DFT results

Within AM05, an Au atom occupying an Ag lattice site in AgTlO2 (silver thallium oxide) (space group R-3m, no. 166) (25% Au-doped) is found to have an electronic DOS in a window of about ±0.4 eV centered on the Fermi energy of 0.298 states/eV per atom.